Computed values

intermetallic ScTaFe4 (No. 216), hafnium-for-tantalum substitution (Hf_Ta), sublattice concentration 1/4
functional: r²SCAN
remark: doubtful
total spin moment m_s of the cell: 29.16 μ_B

VMoB2 (vanadium molybdenum boride) (No. 26)
functional: r²SCAN
average DOS within approximately ±0.4 eV of the Fermi level: 0.446 states/eV per atom
shear modulus (VRH average): 212.3 GPa
Young's modulus (Voigt–Reuss–Hill average): 517.4 GPa
energy relative to the composition-weighted average of VB and MoB in their Pnma forms: -24.57 meV/atom
polycrystalline Poisson's ratio ν (Hill average): 0.219
polycrystalline P-wave velocity: 9.031 km/s

intermetallic IrGa2(10-10) surface (No. 189), 12.3-Å-thick slab
functional: r²SCAN
average DOS within approximately ±0.2 eV of the Fermi level: 0.390 states/eV per atom

LaAu2ZnGa (F222)
functional: GGA-PBEsol
theoretical bandgap energy: 0.00 eV

CuTa2O6 (copper(II) tantalate) (No. 44), (100) slab, 5.7-Å-thick slab
functional: r²SCAN
surface energy: 0.85 J/m²

intermetallic Eu2NiCuAl4 (No. 6)
functional: HSE06
average DOS within approximately ±0.4 eV of the Fermi level: 0.392 states/eV per atom
spin polarization P close to the Fermi level: 8.37 %
maximum spin magnetic moment on a single atom: 6.958 μ_B

intermetallic YGa3 (No. 221), neutral interstitial yttrium (Y_i), Y-rich environment, 32 atoms per supercell
functional: MS2
remark: doubtful: it includes the strain energy of another functional's geometry
E_form: -0.66 eV

TiCuGeSi (P4/nmm), (100) surface, 7.2 Å film
functional: r²SCAN
surface energy: 1.96 J/m²